Simulation summary

Q: What does GGA-PBE give for Al substituting for Sn in Cu2FeSnS4 (Fmm2) (1 in 4) (remark: doubtful: it includes the strain energy of another functional's geometry)?
A: The ΔE_sub is -1.85 eV.

Q: What does GGA-PBE give for Al-site Ga (Ga_Al) in AlInCdO4 (R3m) (on 1 of 4 sublattice sites)?
A: The ΔE_sub is 2.66 eV.